With HSE06+D3(BJ), we obtain for a two-dimensional crystal of ordered Hf₀.₂₅Zr₀.₅Ti₀.₂₅Te₂ (space group P2/m) (2 monolayers) a work function of 4.89 eV.